First-principles data

rVV10 run on SnSe5 (C2/m), sheet, 2 layers finished: electron affinity χ = 5.5 eV
r2SCAN run on Sc3GaO (Cmcm) finished: bulk modulus B0 = 107 GPa
SG4 run on TiTaRu6 (P4/mmm), neutral Ta-on-Ru antisite (next to 8 Ru and 4 Ti), 32-atom cell, from the pure elements (remark: doubtful: it includes the strain energy of another functional's geometry) finished: formation energy E_f = -0.9 eV
AM05 run on Mg2YPd (Cmcm), Pt substituting for Pd, 1 in 6 (remark: doubtful: it includes the strain energy of another functional's geometry) finished: energy of substitution = -0.7 eV